Simulation summary

DD-RSH-CAM predicts that interstitial Ar in cubic Y2O3 [Ia-3] (remark: the guest may have taken a host atom's site; this charge state isn't settled) has a distance from the Ar atom to its nearest neighbour, Y (charge +2) of 2.62 Å.